Calculated properties

We ran DFT (r2SCAN) on Al5Mo (C2/m, no. 12) and found that its E_f is -0.1 eV/atom.
We ran r2SCAN+rVV10 on Al5GeNa (Amm2, no. 38) and found that its V/N is 19 A^3/atom.
When Au2HgP2 (Cmcm, no. 63) is calculated with DFT (r2SCAN), the D_calc is 10.37 g/cm3, the E_coh per atom is 3.02 eV/atom and the DOS(E_F) is 0.006 per eV per atom.
We ran r2SCAN+rVV10 on F7H2Mg3Rb3 (Pmmm, no. 47) and found that its D_calc is 3.87 g/cm3 and its E_coh per atom is 4.12 eV/atom.
When AlMoNb2Zr2 (Ama2, no. 40) is calculated with DFT (PBEsol), the magnetic moment per atom is 0.0 μ_B/atom.
When F6HfZn (R-3, no. 148) is calculated with DFT (r2SCAN), the ε_inf is 2.20, the lowest zone-center optical phonon frequency is 91 cm⁻¹ and the maximum phonon frequency ω_max at Γ (with NAC) is 651 cm⁻¹.
We ran DFT (PBEsol) on Au2BaSi2Y (P-3m1, no. 164) and found that its minimum eigenvalue of the electron-phonon resistivity tensor ρ_e-ph at 300 K is 56.41 uOhm cm, its ratio of the resistivity along the least conductive direction to that along the most conductive is 3.08, its resistivity due to phonon scattering at 77 K, calculated with Ziman's formula is 14.86 uOhm cm, its temperature coefficient of the phonon-limited resistivity at 300 K is 0.35 % per K, its Drude transport lifetime τ_tr at T = 300 K is 5.4 fs and its plasma frequency (PBEsol) is 3.54 eV.
We ran G0W0 with spin-orbit coupling on RbCaCl3 (R-3c) and found that its calculated bandgap energy is 8.5 eV.
We ran DFT (r2SCAN) on PtSeTh (P4/nmm, no. 129) and found that its magnetic moment per atom is 0.0 μ_B/atom.
We ran DFT (r2SCAN) on NaMgPO4 (Pnma) and found that its ε_inf is 2.48.
We ran DFT (r2SCAN) on Pd2CuH3 (Imm2) and found that its V/N is 9 A^3/atom.
We ran r2SCAN+rVV10 on AsCsO8S2 (P1, no. 1) and found that its V/N is 15 A^3/atom.